Relaxed structures from a DFT study of SiH2CH3 adsorbed on Si-terminated C54-TiSi2(111) precovered with 3.7 N(CH3)2 per nm²

They can include metastable forms and reference structures, such as a clean host or a free molecule. Learned potentials proposed many of the starting structures, and made any amorphous part.

A slab (C11H35N5Si49Ti24), relaxed in rev-vdW-DF2 with the first 30 atoms held:
124
Lattice="11.8869 0 0 -3.2621 11.4608 0 0 0 25" pbc="T T F"
Si 0.07 2.651 6
Si 6.014 2.651 6
Si 2.945 6.471 6
Si 8.889 6.471 6
Si -0.123 10.292 6
Si 5.82 10.292 6
Si 3.042 1.896 6.934
Si 8.986 1.896 6.934
Si -0.026 5.716 6.934
Si 5.917 5.716 6.934
Si 2.849 9.536 6.934
Si 8.792 9.536 6.934
Ti 5.072 0.384 7.256
Ti 11.016 0.384 7.256
Ti 2.004 4.204 7.256
Ti 7.947 4.204 7.256
Ti -1.065 8.024 7.256
Ti 4.879 8.024 7.256
Ti -0.968 3.448 8.19
Ti 4.975 3.448 8.19
Ti 1.907 7.269 8.19
Ti 7.85 7.269 8.19
Ti -1.162 11.089 8.19
Ti 4.782 11.089 8.19
Si 1.062 1.936 8.512
Si 7.005 1.936 8.512
Si 3.937 5.757 8.512
Si 9.88 5.757 8.512
Si 0.868 9.577 8.512
Si 6.812 9.577 8.512
Si 0.913 5.007 9.425
Si 6.861 5.003 9.422
Si -2.138 8.849 9.444
Si 3.799 8.855 9.447
Si 4.001 1.202 9.453
Si 9.928 1.197 9.457
Si 2.936 3.453 9.691
Si 8.882 3.452 9.704
Si -0.149 7.272 9.729
Si 5.792 7.269 9.713
Si 8.672 11.096 9.743
Si 2.736 11.109 9.753
Si 5.896 2.648 10.63
Si -0.057 2.653 10.625
Si 2.86 6.535 10.579
Si 8.812 6.54 10.581
Si -0.213 10.39 10.579
Si 5.715 10.371 10.579
Ti 2.003 1.2 11.095
Ti -1.053 4.979 11.098
Ti 4.896 4.981 11.083
Ti 1.801 8.832 11.107
Ti 7.741 8.817 11.076
Ti 7.957 1.185 11.162
Ti 1.87 4.155 11.834
Ti 7.813 4.152 11.851
Ti 4.96 0.429 12.002
Ti 10.941 0.401 12.005
Ti -1.152 7.991 12.015
Ti 4.763 7.977 11.971
Si 0.933 6.509 12.131
Si 6.865 6.519 12.113
Si 3.94 2.734 12.236
Si 9.888 2.72 12.245
Si -2.183 10.354 12.18
Si 3.75 10.362 12.193
Si 3.268 5.996 12.921
Si 9.18 6.036 12.926
Si 0.215 9.935 12.909
Si 6.125 9.888 12.924
Si 0.134 3.049 13.285
Si 6.083 2.984 13.305
H 2.094 0.816 14.04
H 11.014 0.719 14.099
N 4.052 7.142 14.092
N -1.917 7.206 14.083
N 0.698 11.234 14.085
H 8.291 8.488 14.224
H 2.333 8.347 14.311
H 5.691 5.827 14.438
H -0.326 5.848 14.487
H 2.601 10.486 14.623
Si 6.806 11.127 14.733
C 2.816 0.42 14.764
C 5.134 6.623 14.949
C 3.163 7.965 14.919
C 9.093 8.096 14.86
H 7.997 1.038 15.018
N 0.061 3.247 15.032
C -0.896 6.642 14.987
N 6.029 3.247 15.053
H 8.048 3.826 15.077
H 2.026 3.977 15.087
C 1.736 10.958 15.095
H 9.953 2.665 15.248
H 5.831 7.441 15.202
H -2.21 8.947 15.249
H 3.973 2.965 15.279
H -0.197 7.439 15.298
H 3.731 8.813 15.335
H 3.177 1.243 15.39
H -0.969 11.157 15.419
H 5.335 0.449 15.535
C 8.613 0.405 15.674
H 8.642 7.556 15.716
H 7.712 10.422 15.699
C 1.202 3.741 15.777
C 7.191 3.75 15.763
H 2.749 7.375 15.761
C 10.802 2.979 15.867
C 4.857 3.167 15.894
H -1.375 6.22 15.892
H 4.714 6.216 15.888
H 1.351 10.307 15.906
H 4.722 11.032 16.026
H 7.003 4.76 16.184
H 0.949 4.668 16.334
H 10.495 3.886 16.428
H 4.682 4.123 16.425
H 1.558 2.997 16.519
H 8.931 0.984 16.552
H 11.013 2.187 16.615
H 7.467 3.086 16.605
H 4.946 2.38 16.672

A slab (C11H35N5Si49Ti24), relaxed in rev-vdW-DF2 with the first 30 atoms held:
124
Lattice="11.8869 0 0 -3.2621 11.4608 0 0 0 25" pbc="T T F"
Si 0.07 2.651 6
Si 6.014 2.651 6
Si 2.945 6.471 6
Si 8.889 6.471 6
Si -0.123 10.292 6
Si 5.82 10.292 6
Si 3.042 1.896 6.934
Si 8.986 1.896 6.934
Si -0.026 5.716 6.934
Si 5.917 5.716 6.934
Si 2.849 9.536 6.934
Si 8.792 9.536 6.934
Ti 5.072 0.384 7.256
Ti 11.016 0.384 7.256
Ti 2.004 4.204 7.256
Ti 7.947 4.204 7.256
Ti -1.065 8.024 7.256
Ti 4.879 8.024 7.256
Ti -0.968 3.448 8.19
Ti 4.975 3.448 8.19
Ti 1.907 7.269 8.19
Ti 7.85 7.269 8.19
Ti -1.162 11.089 8.19
Ti 4.782 11.089 8.19
Si 1.062 1.936 8.512
Si 7.005 1.936 8.512
Si 3.937 5.757 8.512
Si 9.88 5.757 8.512
Si 0.868 9.577 8.512
Si 6.812 9.577 8.512
Si 3.988 1.213 9.449
Si 6.853 5.028 9.444
Si 3.808 8.836 9.438
Si 9.924 1.199 9.453
Si 0.897 5.022 9.451
Si -2.162 8.855 9.451
Si 2.914 3.458 9.718
Si 8.866 3.464 9.714
Si 5.805 7.281 9.733
Si 2.734 11.077 9.705
Si 8.669 11.104 9.739
Si -0.15 7.287 9.754
Si 2.846 6.53 10.537
Si -0.053 2.701 10.551
Si 5.896 2.692 10.563
Si 8.794 6.534 10.594
Si -0.235 10.335 10.598
Si 5.71 10.373 10.559
Ti 1.975 1.174 11.089
Ti 7.918 1.182 11.132
Ti 4.864 4.995 11.12
Ti 1.835 8.813 11.096
Ti 7.73 8.829 11.112
Ti -1.065 4.996 11.2
Ti 4.996 0.394 11.861
Ti 7.756 4.149 11.882
Ti 10.943 0.42 11.997
Ti 1.961 4.196 11.984
Ti 4.821 8.025 11.995
Si 3.981 2.677 12.134
Ti -1.191 8.004 12.052
Si 9.827 2.746 12.19
Si 6.899 6.518 12.189
Si 0.879 6.553 12.19
Si -2.155 10.367 12.178
Si 3.744 10.37 12.206
Si 0.238 2.544 12.931
Si 3.169 6.261 12.896
Si 6.074 10.037 12.902
Si 0.301 10.105 13.015
Si 9.122 6.056 13.138
Si 6.202 2.484 13.183
H -1.53 7.82 13.988
N 1.405 3.321 14.108
N 4.058 7.247 14.127
N 6.836 11.164 14.1
H 8.438 1.028 14.233
H 2.481 1.479 14.22
H 2.626 8.8 14.342
H 5.47 5.681 14.44
H 8.413 9.803 14.514
H 0.359 5.106 14.559
Si -0.339 8.624 14.677
H 4.939 0.514 14.838
C 2.274 2.369 14.83
C 9.234 0.617 14.865
N 6.134 2.246 14.924
N 8.983 5.739 14.887
C 3.36 8.25 14.945
H 10.206 4.04 15.007
C 1.032 4.389 15.042
C 4.949 6.467 15.005
C 7.811 10.564 15.025
H 3.236 2.855 15.072
H 7.814 7.471 15.124
H 9.839 1.454 15.258
H 7.263 3.971 15.298
H 0.513 7.549 15.288
H 4.093 8.974 15.344
H 1.943 4.927 15.361
H 8.486 11.353 15.4
H 5.696 7.14 15.45
C 5.504 1.113 15.57
H 8.774 0.086 15.721
C 9.797 4.827 15.656
C 8.355 6.733 15.733
H 1.787 2.05 15.773
C 6.791 3.144 15.85
H 4.371 5.996 15.825
H 2.841 7.769 15.795
H -1.414 10.595 15.797
H 0.547 3.971 15.944
H 7.299 10.101 15.893
H 6.254 0.445 16.044
C -1.039 9.619 16.131
H -1.254 5.35 16.163
H 9.104 7.273 16.348
H 4.806 1.443 16.366
H 7.572 2.623 16.44
H 9.194 4.342 16.448
H 7.64 6.26 16.435
H 6.066 3.57 16.575
H -1.829 9.107 16.699
H -0.194 9.802 16.815

A slab (C11H35N5Si49Ti24), relaxed in rev-vdW-DF2 with the first 30 atoms held:
124
Lattice="11.8869 0 0 -3.2621 11.4608 0 0 0 25" pbc="T T F"
Si 0.07 2.651 6
Si 6.014 2.651 6
Si 2.945 6.471 6
Si 8.889 6.471 6
Si -0.123 10.292 6
Si 5.82 10.292 6
Si 3.042 1.896 6.934
Si 8.986 1.896 6.934
Si -0.026 5.716 6.934
Si 5.917 5.716 6.934
Si 2.849 9.536 6.934
Si 8.792 9.536 6.934
Ti 5.072 0.384 7.256
Ti 11.016 0.384 7.256
Ti 2.004 4.204 7.256
Ti 7.947 4.204 7.256
Ti -1.065 8.024 7.256
Ti 4.879 8.024 7.256
Ti -0.968 3.448 8.19
Ti 4.975 3.448 8.19
Ti 1.907 7.269 8.19
Ti 7.85 7.269 8.19
Ti -1.162 11.089 8.19
Ti 4.782 11.089 8.19
Si 1.062 1.936 8.512
Si 7.005 1.936 8.512
Si 3.937 5.757 8.512
Si 9.88 5.757 8.512
Si 0.868 9.577 8.512
Si 6.812 9.577 8.512
Si 3.989 1.212 9.45
Si 6.864 5.025 9.447
Si -2.16 8.85 9.448
Si 9.932 1.202 9.451
Si 0.917 5.016 9.453
Si 3.793 8.841 9.451
Si 2.926 3.456 9.736
Si 8.874 3.455 9.719
Si -0.14 7.269 9.71
Si 5.799 7.279 9.739
Si 2.739 11.093 9.72
Si 8.67 11.102 9.731
Si -0.037 2.725 10.585
Si 5.909 2.706 10.577
Si 2.83 6.549 10.555
Si 8.766 6.511 10.582
Si -0.237 10.334 10.568
Si 5.705 10.366 10.565
Ti 2.009 1.163 11.137
Ti 7.946 1.2 11.133
Ti -1.072 5.027 11.149
Ti 4.866 5.004 11.118
Ti 1.798 8.84 11.149
Ti 7.739 8.814 11.118
Ti 4.968 0.386 11.883
Ti 7.833 4.196 11.889
Ti -1.162 8.027 11.873
Ti 10.919 0.382 12.004
Ti 1.923 4.194 11.994
Ti 4.785 8.022 11.996
Si 4.005 2.695 12.191
Si 9.895 2.757 12.224
Si 6.865 6.514 12.211
Si 0.868 6.564 12.207
Si -2.175 10.322 12.155
Si 3.743 10.396 12.219
Si 0.354 2.338 12.931
Si 3.175 6.194 12.894
Si 6.058 10.001 12.908
Si 0.096 10.155 13.114
Si 6.286 2.494 13.153
Si 9.125 6.355 13.159
N 1.189 3.455 14.091
N 3.99 7.278 14.089
N 6.88 11.085 14.094
H 8.534 0.997 14.286
H -0.461 4.771 14.271
H 2.387 8.661 14.258
H 2.752 2.062 14.466
H 5.446 5.784 14.468
H 8.395 9.632 14.451
H 5.011 0.642 14.859
C 9.333 0.554 14.893
N 6.406 2.199 14.878
C 0.355 4.368 14.882
N 9.295 6.376 14.916
H -0.633 7.161 14.88
C 3.171 8.205 14.879
C 2.211 2.867 14.978
C 4.936 6.603 14.993
C 7.858 10.43 14.98
H 7.972 3.564 15.143
H 0.975 5.205 15.248
H 9.976 1.363 15.28
H 2.938 3.645 15.273
H 7.358 5.7 15.336
H 5.69 7.328 15.343
H 3.807 9.011 15.286
H 8.592 11.175 15.328
Si -0.286 10.321 15.487
C 5.648 1.187 15.573
C -1.419 6.885 15.601
C 7.275 2.962 15.746
H 2.699 7.671 15.723
H 8.878 0.026 15.754
H 2.82 0.308 15.833
H -0.079 3.843 15.756
H -1.62 9.731 15.801
H 1.74 2.452 15.889
C 8.221 6.129 15.852
H 4.406 6.187 15.873
H 7.352 9.995 15.865
H 6.32 0.451 16.061
H -1.67 7.78 16.196
H -1.015 6.128 16.302
H 4.997 1.619 16.36
H 7.87 2.295 16.399
H 6.702 3.64 16.409
H 7.906 7.067 16.356
H 8.54 5.424 16.645
H 1.926 9.934 16.661
H 0.881 8.493 16.755
C 0.891 9.591 16.781
H 0.539 9.909 17.776

A slab (C11H35N5Si49Ti24), relaxed in rev-vdW-DF2 with the first 30 atoms held:
124
Lattice="11.8869 0 0 -3.2621 11.4608 0 0 0 25" pbc="T T F"
Si 0.07 2.651 6
Si 6.014 2.651 6
Si 2.945 6.471 6
Si 8.889 6.471 6
Si -0.123 10.292 6
Si 5.82 10.292 6
Si 3.042 1.896 6.934
Si 8.986 1.896 6.934
Si -0.026 5.716 6.934
Si 5.917 5.716 6.934
Si 2.849 9.536 6.934
Si 8.792 9.536 6.934
Ti 5.072 0.384 7.256
Ti 11.016 0.384 7.256
Ti 2.004 4.204 7.256
Ti 7.947 4.204 7.256
Ti -1.065 8.024 7.256
Ti 4.879 8.024 7.256
Ti -0.968 3.448 8.19
Ti 4.975 3.448 8.19
Ti 1.907 7.269 8.19
Ti 7.85 7.269 8.19
Ti -1.162 11.089 8.19
Ti 4.782 11.089 8.19
Si 1.062 1.936 8.512
Si 7.005 1.936 8.512
Si 3.937 5.757 8.512
Si 9.88 5.757 8.512
Si 0.868 9.577 8.512
Si 6.812 9.577 8.512
Si 4.019 1.201 9.426
Si 3.788 8.833 9.444
Si 9.939 1.206 9.462
Si 0.914 5.019 9.468
Si 6.873 5.039 9.472
Si -2.133 8.842 9.451
Si 2.943 3.454 9.736
Si 8.854 3.47 9.72
Si -0.133 7.277 9.717
Si 5.8 7.277 9.717
Si 2.728 11.085 9.702
Si 8.697 11.091 9.718
Si 5.898 2.753 10.585
Si 2.794 6.525 10.577
Si 8.778 6.524 10.566
Si -0.247 10.325 10.584
Si 5.653 10.305 10.56
Si 0.045 2.69 10.711
Ti 2.089 1.168 11.095
Ti 7.891 1.161 11.084
Ti -1.069 4.99 11.186
Ti 4.843 5.032 11.153
Ti 1.812 8.862 11.15
Ti 7.746 8.856 11.156
Ti 10.845 0.304 11.866
Ti 4.961 0.363 11.869
Ti 1.879 4.247 11.94
Ti 4.697 7.994 11.864
Ti -1.152 8.085 11.874
Si 9.87 2.642 12.011
Ti 7.852 4.236 11.987
Si 0.891 6.62 12.199
Si 6.738 6.566 12.212
Si 3.791 10.35 12.248
Si 3.927 2.726 12.254
Si -2.16 10.376 12.272
Si 6.246 2.334 12.923
Si 9.079 6.476 12.928
Si 6.047 10.001 13.082
Si 3.18 6.29 13.171
Si 0.168 10.103 13.166
Si 0.756 1.212 13.311
Si -0.276 4.376 13.646
H 1.27 3.924 13.713
N 7.135 3.446 14.069
H -0.765 3.075 14.248
H 5.511 4.8 14.319
H 8.685 2.015 14.384
H 8.087 8.858 14.621
H 3.2 1.614 14.814
N 6.3 9.94 14.826
C 8.141 2.793 14.935
C 6.329 4.358 14.902
N 3.414 6.242 14.911
H 4.58 7.995 14.854
N 0.331 9.874 14.893
H 2.232 10.764 14.924
N 1.139 1.218 15
H 0.204 6.428 15.054
H -1.498 8.868 15.123
C -0.373 5.5 15.182
H 8.867 3.544 15.29
H 2.351 4.479 15.3
H 6.972 5.17 15.282
H 4.574 11.052 15.258
H -1.421 5.781 15.374
C 7.406 9.209 15.411
H 11.022 0.835 15.491
C 2.423 1.545 15.589
C 4.224 7.243 15.574
C 1.525 10.275 15.611
C -0.666 9.245 15.735
H 7.65 2.334 15.815
H 5.902 3.812 15.764
C 2.934 5.236 15.834
C 5.397 10.545 15.783
C 0.071 1.137 15.981
H 7.046 8.32 15.969
H 2.382 2.504 16.139
H 0.004 4.953 16.06
H 5.11 6.787 16.063
H 2.028 9.397 16.061
H 7.98 9.84 16.114
H 2.722 0.763 16.311
H 3.779 4.728 16.34
H -0.234 8.39 16.29
H 3.645 7.763 16.363
H 1.293 10.984 16.431
H 5.92 11.292 16.413
H -0.094 2.112 16.484
H 4.96 9.79 16.464
H -1.073 9.956 16.482
H 2.298 5.683 16.623
H 0.318 0.393 16.763

A slab (C11H35N5Si49Ti24), relaxed in rev-vdW-DF2 with the first 30 atoms held:
124
Lattice="11.8869 0 0 -3.2621 11.4608 0 0 0 25" pbc="T T F"
Si 0.07 2.651 6
Si 6.014 2.651 6
Si 2.945 6.471 6
Si 8.889 6.471 6
Si -0.123 10.292 6
Si 5.82 10.292 6
Si 3.042 1.896 6.934
Si 8.986 1.896 6.934
Si -0.026 5.716 6.934
Si 5.917 5.716 6.934
Si 2.849 9.536 6.934
Si 8.792 9.536 6.934
Ti 5.072 0.384 7.256
Ti 11.016 0.384 7.256
Ti 2.004 4.204 7.256
Ti 7.947 4.204 7.256
Ti -1.065 8.024 7.256
Ti 4.879 8.024 7.256
Ti -0.968 3.448 8.19
Ti 4.975 3.448 8.19
Ti 1.907 7.269 8.19
Ti 7.85 7.269 8.19
Ti -1.162 11.089 8.19
Ti 4.782 11.089 8.19
Si 1.062 1.936 8.512
Si 7.005 1.936 8.512
Si 3.937 5.757 8.512
Si 9.88 5.757 8.512
Si 0.868 9.577 8.512
Si 6.812 9.577 8.512
Si 0.921 5.022 9.448
Si 3.982 1.212 9.451
Si 9.918 1.198 9.454
Si 6.854 5.03 9.452
Si 3.791 8.84 9.453
Si -2.152 8.853 9.452
Si 2.922 3.467 9.734
Si 8.872 3.457 9.729
Si -0.138 7.267 9.723
Si 5.795 7.279 9.733
Si 2.735 11.1 9.716
Si 8.664 11.099 9.723
Si -0.046 2.716 10.548
Si 5.904 2.692 10.569
Si 2.844 6.548 10.585
Si 8.775 6.516 10.58
Si -0.235 10.339 10.56
Si 5.699 10.357 10.559
Ti 1.978 1.169 11.117
Ti -1.057 5.008 11.149
Ti 4.882 4.998 11.142
Ti 1.796 8.838 11.13
Ti 7.732 8.808 11.108
Ti 7.944 1.196 11.199
Ti 4.931 0.367 11.879
Ti 7.815 4.194 11.905
Ti -1.165 8.017 11.891
Ti 10.956 0.388 11.99
Ti 1.937 4.21 12.008
Ti 4.796 8.052 11.992
Si -2.169 10.317 12.139
Si 3.974 2.684 12.164
Si 9.873 2.758 12.221
Si 6.874 6.528 12.186
Si 0.893 6.572 12.22
Si 3.715 10.398 12.218
Si 0.274 2.453 12.907
Si 3.239 6.195 12.942
Si 6.029 10.108 12.919
Si 6.204 2.443 13.144
Si 9.174 6.249 13.105
Si 0.069 10.186 13.136
N 1.216 3.41 14.124
N 3.988 7.386 14.101
N 7.085 10.996 14.107
H 2.245 8.604 14.225
H 8.321 9.268 14.3
H 2.551 1.771 14.387
H -0.197 4.967 14.393
H 9.077 1.189 14.468
H 5.688 6.181 14.538
H -1.206 8.311 14.818
N 6.16 2.384 14.928
C 3.084 8.275 14.851
N 0.005 10.018 14.879
C 8.01 10.145 14.884
C 9.785 0.548 15.007
C 2.106 2.59 14.969
H 5.012 4.137 14.991
C 0.57 4.427 14.965
C 5.033 6.91 15.028
H -2.974 10.724 15.15
H 4.389 0.291 15.184
H 6.953 0.454 15.181
H 3.64 9.168 15.188
H 8.18 3.548 15.318
H 1.322 5.159 15.308
H 5.654 7.765 15.347
H 10.6 1.182 15.399
H 2.914 3.22 15.369
Si 9.119 5.85 15.456
C -0.624 8.901 15.544
H 9.918 3.507 15.634
C 5.543 3.462 15.676
H 2.684 7.754 15.742
C 6.697 1.342 15.778
H 1.542 2.158 15.819
H 7.521 9.796 15.813
C 0.701 10.921 15.765
H 9.276 0.072 15.865
H 0.108 3.964 15.856
C 8.985 4.023 15.896
H 4.581 6.449 15.927
H 7.929 6.586 16.011
H 0.12 8.218 16.004
H -1.576 6.393 16.192
H 7.599 1.674 16.328
H 6.277 4.06 16.252
H -1.308 9.236 16.349
H 1.525 10.416 16.309
H 4.812 3.057 16.404
H 5.952 1.045 16.539
H 0.014 11.342 16.528
H 8.798 3.884 16.972

A slab (C10H30N5Si48Ti24), relaxed in rev-vdW-DF2 with the first 30 atoms held:
117
Lattice="11.8869 0 0 -3.2621 11.4608 0 0 0 25" pbc="T T F"
Si 0.07 2.651 6
Si 6.014 2.651 6
Si 2.945 6.471 6
Si 8.889 6.471 6
Si -0.123 10.292 6
Si 5.82 10.292 6
Si 3.042 1.896 6.934
Si 8.986 1.896 6.934
Si -0.026 5.716 6.934
Si 5.917 5.716 6.934
Si 2.849 9.536 6.934
Si 8.792 9.536 6.934
Ti 5.072 0.384 7.256
Ti 11.016 0.384 7.256
Ti 2.004 4.204 7.256
Ti 7.947 4.204 7.256
Ti -1.065 8.024 7.256
Ti 4.879 8.024 7.256
Ti -0.968 3.448 8.19
Ti 4.975 3.448 8.19
Ti 1.907 7.269 8.19
Ti 7.85 7.269 8.19
Ti -1.162 11.089 8.19
Ti 4.782 11.089 8.19
Si 1.062 1.936 8.512
Si 7.005 1.936 8.512
Si 3.937 5.757 8.512
Si 9.88 5.757 8.512
Si 0.868 9.577 8.512
Si 6.812 9.577 8.512
Si 0.917 5.015 9.45
Si 3.797 8.836 9.446
Si 4 1.216 9.452
Si 9.924 1.202 9.454
Si 6.859 5.026 9.45
Si -2.153 8.849 9.455
Si 2.921 3.458 9.734
Si 8.865 3.46 9.728
Si -0.143 7.267 9.711
Si 5.8 7.277 9.742
Si 2.732 11.091 9.706
Si 8.661 11.099 9.735
Si -0.228 10.334 10.541
Si -0.052 2.72 10.565
Si 5.912 2.703 10.581
Si 2.836 6.538 10.567
Si 8.773 6.513 10.578
Si 5.706 10.366 10.56
Ti 1.985 1.169 11.111
Ti 7.932 1.191 11.148
Ti -1.067 5.021 11.138
Ti 4.862 4.998 11.121
Ti 1.805 8.822 11.098
Ti 7.727 8.809 11.117
Ti 4.989 0.407 11.872
Ti 7.813 4.193 11.912
Ti -1.184 8.021 11.881
Ti 10.912 0.4 12.001
Ti 1.925 4.198 12.004
Ti 4.788 8.027 12.002
Si -2.258 10.322 12.145
Si 3.977 2.686 12.161
Si 9.875 2.769 12.232
Si 6.858 6.509 12.198
Si 0.873 6.572 12.209
Si 3.74 10.384 12.183
Si 0.312 2.39 12.918
Si 3.199 6.193 12.923
Si 6.053 10.034 12.916
Si 0.058 10.202 12.902
Si 9.165 6.291 13.136
Si 6.244 2.472 13.198
N 1.206 3.416 14.117
N 3.992 7.316 14.111
N 6.9 11.092 14.122
H 2.353 8.661 14.248
H 8.581 1.043 14.328
H 2.648 1.873 14.419
H -0.335 4.861 14.366
H 5.538 5.913 14.498
H 8.36 9.58 14.463
H 5.763 0.061 14.673
C 9.367 0.572 14.93
N 6.147 2.117 14.93
N 9.424 6.207 14.87
H -1.303 7.963 14.894
C 3.143 8.24 14.882
C 2.183 2.704 14.968
C 0.452 4.367 14.95
C 4.984 6.706 15.018
C 7.876 10.409 14.996
H 8.443 4.375 15.095
H 10.024 1.367 15.326
H 2.978 3.402 15.283
H 1.138 5.138 15.342
H 3.758 9.069 15.273
H 8.657 11.123 15.313
H 5.707 7.473 15.351
C 5.712 0.837 15.454
H 6.345 4.128 15.492
C -1.727 7.224 15.593
C 8.869 5.176 15.716
H 2.674 7.715 15.737
H 8.897 0.048 15.784
H 4.667 0.872 15.829
H -0.012 3.843 15.808
H 1.684 2.3 15.87
C 6.133 3.152 15.943
H 4.486 6.273 15.907
H 7.372 10.009 15.896
H -0.889 6.782 16.169
H 6.357 0.518 16.297
H 9.512 7.764 16.313
H 5.141 3.214 16.438
H 9.652 4.725 16.359
H 8.076 5.566 16.387
H 6.883 2.962 16.738
